a-InGaZnO4 model prepared by cooling at 270 K/ps, O atom (neighbours Ga at 1.87 Å (which has 4 O), Ga at 2.04 Å (5 O), Zn at 2.24 Å (5 O), In at 2.25 Å (6 O), Zn at 2.48 Å (3 O); 3.72 Å from the defect) at an O vacancy (charge 0; the missing O was bonded to 1 In and 2 Zn; nearest metals Zn at 1.4 Å, In at 1.7 Å, Zn at 1.8 Å, In at 3.2 Å and Zn at 3.5 Å), convolved with a 1 eV broadening function, energies calibrated on the observed peak of ZnO; r2SCAN with a full core hole (remark: such values missed their lab check; a learned potential made the glass; the structure isn't a minimum in HSE06); O K-edge XANES onset energy at σ = 0.25 Mb 532.23 eV; absorption-weighted mean photon energy ⟨E⟩ at the O K edge from 528 to 548 eV 538.48 eV; O K-edge XAS peak position (1st of 2 peaks) 534.7 eV; energy of the 2nd of 2 peaks in the O K-edge XANES 538.8 eV
amorphous oxide with a metal composition of In:Ga:Zn = 3:1:2, O atom (neighbours Zn at 2.00 Å (which has 4 O), In at 2.15 Å (5 O), In at 2.19 Å (5 O), In at 2.20 Å (6 O)), pristine, quenched model 2, 1 eV broadening, energies calibrated against the measured ZnO peak; r2SCAN with half a core hole (remark: such values missed their lab check; a learned potential made the glass); O K-edge XANES onset energy at σ = 0.25 Mb 531.72 eV; absorption-weighted mean photon energy ⟨E⟩ at the O K edge from 528 to 548 eV 538.42 eV; O K-edge XAS peak position (1st of 2 peaks) 534.2 eV; energy of the 2nd of 2 peaks in the O K-edge XANES 537.8 eV
amorphous indium gallium oxide with an atomic In:Ga ratio of 3:1, O atom (neighbours Ga at 1.88 Å (which has 4 O), In at 2.16 Å (6 O), In at 2.25 Å (5 O), In at 2.25 Å (6 O)), pristine, quenched model 3, 1 eV broadening, energies calibrated against the measured ZnO peak; r2SCAN with a full core hole (remark: such values missed their lab check; a learned potential made the glass); O K-edge XANES onset energy at σ = 0.25 Mb 532.11 eV; absorption-weighted mean photon energy ⟨E⟩ at the O K edge from 528 to 548 eV 538.61 eV; O K-edge XAS peak position (1st of 3 peaks) 536.1 eV; energy of the 2nd of 3 peaks in the O K-edge XANES 538.5 eV; position of the 3rd of 3 oxygen K-edge X-ray absorption peaks 547.1 eV
amorphous In-Ga-Zn oxide (In:Ga:Zn = 2:1:1), O atom (neighbours Ga at 1.82 Å (which has 4 O), In at 2.23 Å (6 O), In at 2.24 Å (5 O), Zn at 2.44 Å (5 O)), defect-free, quenched sample 2, 1 eV broadening, energy scale calibrated to ZnO's measured peak; LAK with a full core hole on r2SCAN geometries (remark: such values missed their lab check; a learned potential made the glass); O K-edge XANES onset energy at σ = 0.25 Mb 531.58 eV; absorption-weighted mean photon energy ⟨E⟩ at the O K edge from 528 to 548 eV 538.08 eV; O K-edge XAS peak position (1st of 2 peaks) 533.6 eV; energy of the 2nd of 2 peaks in the O K-edge XANES 539.6 eV
amorphous Ga2O3, O atom (of a hydroxyl; neighbours Ga at 1.87 Å (which has 4 O), Ga at 1.95 Å (5 O); H at 1.002 Å; 1.0 Å from the defect) at interstitial H (charge +1; as a hydroxyl; nearest metals Ga at 2.4 Å, Ga at 2.4 Å, Ga at 2.7 Å, Ga at 2.7 Å and Ga at 2.7 Å), 1 eV broadening, energy scale calibrated to ZnO's measured peak; r2SCAN with half a core hole (remark: such values missed their lab check; a learned potential made the glass); O K-edge XANES onset energy at σ = 0.25 Mb 534.14 eV; absorption-weighted mean photon energy ⟨E⟩ at the O K edge from 528 to 548 eV 540.60 eV; O K-edge XAS peak position (1st of 2 peaks) 537.8 eV; energy of the 2nd of 2 peaks in the O K-edge XANES 541.2 eV
amorphous In-Zn oxide (In:Zn = 1:1), mean spectrum of 8 random O atoms, defect-free, quenched sample 4, 1 eV broadening, energy scale calibrated to ZnO's measured peak; r2SCAN with a full core hole (remark: such values missed their lab check; a learned potential made the glass); O K-edge XANES onset energy at σ = 0.25 Mb 531.61 eV; absorption-weighted mean photon energy ⟨E⟩ at the O K edge from 528 to 548 eV 538.26 eV; O K-edge XAS peak position (1st of 2 peaks) 534.0 eV; energy of the 2nd of 2 peaks in the O K-edge XANES 536.8 eV
amorphous In-Ga-Zn oxide (In:Ga:Zn = 5:1:3), O atom (neighbours Ga at 1.86 Å (which has 4 O), In at 2.10 Å (5 O), In at 2.27 Å (6 O); 2.73 Å from the defect) at an O vacancy (charge +2; the missing O was bonded to 1 In, 1 Ga and 2 Zn; nearest metals Zn at 2.0 Å, Zn at 2.3 Å, In at 2.6 Å, Ga at 2.9 Å and Ga at 3.2 Å), 1 eV broadening, energy scale calibrated to ZnO's measured peak; r2SCAN with a full core hole (remark: such values missed their lab check; a learned potential made the glass; includes a lasting rearrangement of the glass); O K-edge XANES onset energy at σ = 0.25 Mb 531.53 eV; absorption-weighted mean photon energy ⟨E⟩ at the O K edge from 528 to 548 eV 538.18 eV; O K-edge XAS peak position (1st of 4 peaks) 533.5 eV; energy of the 2nd of 4 peaks in the O K-edge XANES 537.1 eV; position of the 3rd of 4 oxygen K-edge X-ray absorption peaks 539.3 eV; O K-edge NEXAFS peak position (4th of 4) 545.9 eV
amorphous In-Ga-Zn oxide (In:Ga:Zn = 3:1:1), O atom (neighbours Ga at 1.88 Å (which has 4 O), In at 2.13 Å (5 O), In at 2.20 Å (5 O), In at 2.59 Å (4 O); 2.74 Å from the defect) at an O vacancy (charge 0; the missing O was bonded to 2 In and 1 Zn; nearest metals In at 2.0 Å, Zn at 2.1 Å, In at 2.6 Å, In at 2.7 Å and Ga at 3.4 Å), 1 eV broadening, energy scale calibrated to ZnO's measured peak; r2SCAN with half a core hole (remark: such values missed their lab check; a learned potential made the glass; it may ionize in a larger cell); O K-edge XANES onset energy at σ = 0.25 Mb 531.38 eV; absorption-weighted mean photon energy ⟨E⟩ at the O K edge from 528 to 548 eV 538.12 eV; O K-edge XAS peak position (1st of 3 peaks) 535.4 eV; energy of the 2nd of 3 peaks in the O K-edge XANES 538.2 eV; position of the 3rd of 3 oxygen K-edge X-ray absorption peaks 545.1 eV
amorphous oxide with a metal composition of In:Ga:Zn = 4:2:3, O atom (neighbours Zn at 1.93 Å (which has 4 O), Zn at 2.06 Å (4 O), Zn at 2.07 Å (4 O), In at 2.18 Å (5 O); 2.58 Å from the defect) at an O vacancy (charge +2; the missing O was bonded to 2 In and 2 Zn; nearest metals In at 2.2 Å, Zn at 2.3 Å, Zn at 2.4 Å, In at 2.5 Å and In at 3.4 Å), convolved with a 1 eV broadening function, energies calibrated on the observed peak of ZnO; LAK with a full core hole on r2SCAN geometries (remark: such values missed their lab check; a learned potential made the glass); O K-edge XANES onset energy at σ = 0.25 Mb 531.53 eV; absorption-weighted mean photon energy ⟨E⟩ at the O K edge from 528 to 548 eV 538.35 eV; O K-edge XAS peak position (1st of 2 peaks) 534.3 eV; energy of the 2nd of 2 peaks in the O K-edge XANES 537.0 eV
amorphous oxide with a metal composition of In:Ga:Zn = 5:1:6, O atom (neighbours Ga at 1.94 Å (which has 5 O), Zn at 1.99 Å (5 O), In at 2.07 Å (6 O), In at 2.20 Å (5 O)), quenched configuration 3, free of defects, after an energy-lowering rearrangement, broadening width 1 eV, measured ZnO peak used as the energy calibration standard; LAK with a full core hole on r2SCAN geometries (remark: such values missed their lab check; a learned potential made the glass); O K-edge XANES onset energy at σ = 0.25 Mb 532.14 eV; absorption-weighted mean photon energy ⟨E⟩ at the O K edge from 528 to 548 eV 538.68 eV; O K-edge XAS peak position (1st of 2 peaks) 534.2 eV; energy of the 2nd of 2 peaks in the O K-edge XANES 535.7 eV